Calculated properties

We ran PBE0-D3(BJ)//ωB97X-D3(BJ) on the gas-phase abstraction Rh(cod)Cp + F → Rh(cyclo[CH2CH2CHCHCH2CHCHCH])Cp + HF (cod: 1,5-cyclooctadiene) (remark: the same calculation in ωB97M-V missed its lab check on activation energies) and found that its doublet TS enthalpy relative to isolated reactants (T = 298 K) is -134.4 kJ/mol.
When the gas-phase proton-transfer reaction Ta(CH3O)2(NH2)3 + NH3 → Ta(CH3O)(NH2)4 + CH3OH is calculated with r²SCAN-D4//ωB97X-D3(BJ) (remark: the same calculation in ωB97M-V missed its lab check on activation energies; the saddle lies below the separated products), the enthalpic barrier at 298 K from infinitely separated reactants along the singlet reaction path is 35.5 kJ/mol.
We ran r²SCAN-D4//ωB97X-D3(BJ) on the gas-phase ligand-exchange reaction IrCl(CO)3 + Al(C2H5)3 → Ir(C2H5)(CO)3 + Al(C2H5)2Cl (remark: not checked against measurements) and found that its enthalpic barrier at 298 K from infinitely separated reactants along the singlet reaction path is -50.6 kJ/mol.
We ran r²SCAN-D4//ωB97X-D3(BJ) on the gas-phase ligand-exchange reaction SnCl2 + SiH(CH3)3 → SnHCl + SiCl(CH3)3 (remark: not checked against measurements) and found that its enthalpic barrier at 298 K from infinitely separated reactants along the singlet reaction path is 51.2 kJ/mol.
We ran PW6B95-D3(BJ)//ωB97X-D3(BJ) on the gas-phase ligand-exchange reaction SiH2I2 + SiCl(CH3)3 → SiHClI2 + SiH(CH3)3 (remark: not checked against measurements) and found that its enthalpic barrier at 298 K from infinitely separated reactants along the singlet reaction path is 159.7 kJ/mol.
We ran CCSD(T)//ωB97X-D3(BJ) on the gas-phase proton-transfer reaction PtClF(CO)2 + HF → PtF2(CO)2 + HCl (remark: the same calculation in ωB97M-V missed its lab check on activation energies; its basis overbinds saddles with such heavy atoms, so the barrier is probably too low) and found that its enthalpic barrier at 298 K from infinitely separated reactants along the singlet reaction path is 90.3 kJ/mol.
We ran r²SCAN-D4//ωB97X-D3(BJ) on the gas-phase proton-transfer reaction BBr2Cl + HCl → BBrCl2 + HBr (remark: the same calculation in ωB97M-V missed its lab check on activation energies) and found that its enthalpic barrier at 298 K from infinitely separated reactants along the singlet reaction path is 65.1 kJ/mol.
When the gas-phase abstraction Ir(acac)(cod) + CH3 → Ir(CH3C(O)CHC(CH2)O)(cod) + CH4 (acac: acetylacetonate, cod: 1,5-cyclooctadiene) is calculated with r²SCAN-D4//ωB97X-D3(BJ) (remark: the same calculation in ωB97M-V missed its lab check on activation energies), the doublet TS enthalpy relative to isolated reactants (T = 298 K) is 20.9 kJ/mol.
We ran PW6B95-D3(BJ)//ωB97X-D3(BJ) on the gas-phase abstraction reaction of SnCl4 with SiCl3 to give SnCl3 and SiCl4 (remark: the same calculation in ωB97M-V missed its lab check on activation energies) and found that its doublet TS enthalpy relative to isolated reactants (T = 298 K) is -2.1 kJ/mol.
When the gas-phase proton-transfer reaction In(CH3O)2(CH3) + CH3OH → In(CH3O)3 + CH4 is calculated with PBE0-D3(BJ)//ωB97X-D3(BJ) (remark: the same calculation in ωB97M-V missed its lab check on activation energies), the enthalpic barrier at 298 K from infinitely separated reactants along the singlet reaction path is 67.1 kJ/mol.
We ran CCSD(T)//ωB97X-D3(BJ) on the gas-phase proton-transfer reaction SiHCl3 + HBr → SiHBrCl2 + HCl (remark: the same calculation in ωB97M-V missed its lab check on activation energies; its basis overbinds saddles with such heavy atoms, so the barrier is probably too low) and found that its enthalpic barrier at 298 K from infinitely separated reactants along the singlet reaction path is 163.5 kJ/mol.
We ran PW6B95-D3(BJ)//ωB97X-D3(BJ) on the gas-phase abstraction Sc(N(CH3)2)3 + H → Sc(CH3NCH2)(N(CH3)2)2 + H2 (remark: the same calculation in ωB97M-V missed its lab check on activation energies) and found that its doublet TS enthalpy relative to isolated reactants (T = 298 K) is -42.3 kJ/mol.
When the gas-phase abstraction Cu(P(CH3)3)(acac) + CH3 → Cu(CH3C(O)CHC(CH2)O)(P(CH3)3) + CH4 (acac: acetylacetonate) is calculated with r²SCAN-D4//ωB97X-D3(BJ) (remark: the same calculation in ωB97M-V missed its lab check on activation energies), the doublet TS enthalpy relative to isolated reactants (T = 298 K) is 23.4 kJ/mol.
We ran ωB97M-V//ωB97X-D3(BJ) on the gas-phase abstraction step [Ir(EtCp)(CO)2] + OH → [Ir(cyclo[C(CH2CH2)CHCHCHCH])(CO)2] + H2O (remark: this method missed its lab check on activation energies) and found that its doublet TS enthalpy relative to isolated reactants (T = 298 K) is -8.3 kJ/mol.
When the gas-phase insertion WF6 + SiHCl → W(SiHClF)F5 is calculated with PBE0-D3(BJ)//ωB97X-D3(BJ) (remark: the same calculation in ωB97M-V missed its lab check on activation energies), the enthalpic barrier at 298 K from infinitely separated reactants along the singlet reaction path is 18.0 kJ/mol.
We ran PBE0-D3(BJ)//ωB97X-D3(BJ) on the gas-phase reaction of Pt(CH3)2(cod) with GeH4 to give PtH(GeH3)(CH3)2(cod) (cod: 1,5-cyclooctadiene) (remark: the same calculation in ωB97M-V missed its lab check on activation energies) and found that its enthalpic barrier at 298 K from infinitely separated reactants along the singlet reaction path is 52.6 kJ/mol.